Calculated properties

With r²SCAN ΔSCF, we obtain for an O atom (neighbours Ga at 1.82 Å (which has 5 O), Ga at 1.88 Å (5 O), Zn at 1.92 Å (4 O); 3.46 Å from the defect) at interstitial H (charge -1; as H on metal; nearest metals In at 1.9 Å, In at 2.3 Å, Ga at 3.2 Å, In at 3.2 Å and In at 3.3 Å) in InGaZnO<sub>4</sub> (amorphous, low density, 5.53 g/cm³) (remark: not checked against measurements; a learned potential made the glass; usually not the lowest form at this charge; without the cell's charged background, about 0.2 eV higher per unit of positive charge) an O 1s chemical shift in binding energy, referenced to the average of all O sites in the defect-free film of 0.02 eV.